{"formula": "scheelite-type zirconium germanate", "xc": "HSE06", "net magnetic moment μ [Bohr magnetons per atom]": 0.00}
{"formula": "KNa2Y3Hg4", "sg": "P4/nmm", "xc": "r2SCAN+rVV10", "net magnetic moment μ [Bohr magnetons per atom]": 0.00}
{"formula": "BaIr2S4", "sg": "P21/m", "xc": "r²SCAN", "net magnetic moment μ [Bohr magnetons per atom]": 0.00}
{"formula": "Hf7Ir2N6", "sg": "R-3m", "xc": "r²SCAN", "net magnetic moment μ [Bohr magnetons per atom]": 0.00}
{"formula": "Sc2Zr2C3Cl2", "sg": "P-3m1", "xc": "r2SCAN+rVV10", "net magnetic moment μ [Bohr magnetons per atom]": 0.00}
{"formula": "ZrNi5", "sg": "P6/mmm", "xc": "r²SCAN", "net magnetic moment μ [Bohr magnetons per atom]": 0.26}
{"formula": "FeCoSi2", "sg": "P21/m", "xc": "r²SCAN", "net magnetic moment μ [Bohr magnetons per atom]": 0.00}
{"formula": "Rb15Ag8Tb8CuCl48", "sg": "R3m", "xc": "r2SCAN+rVV10", "remark": "4f moments left out", "net magnetic moment μ [Bohr magnetons per atom]": 0.00}
{"formula": "Cu2CdGeO4", "sg": "I-42m", "xc": "r²SCAN", "net magnetic moment μ [Bohr magnetons per atom]": 0.00}
{"formula": "Li4Mn2TiSnO8", "sg": "P2221", "xc": "r2SCAN+U", "net magnetic moment μ [Bohr magnetons per atom]": 0.00}
{"formula": "Ca3Zn3W2O12", "sg": "Ia-3d", "xc": "r²SCAN", "net magnetic moment μ [Bohr magnetons per atom]": 0.00}
{"formula": "Fe10Pd17Al3", "sg": "C2", "xc": "r²SCAN", "net magnetic moment μ [Bohr magnetons per atom]": 1.18}